Calculated properties

## trigonal YHfZr [No. 156]
BEEF-vdW results
volume: 25.4 Å³ per atom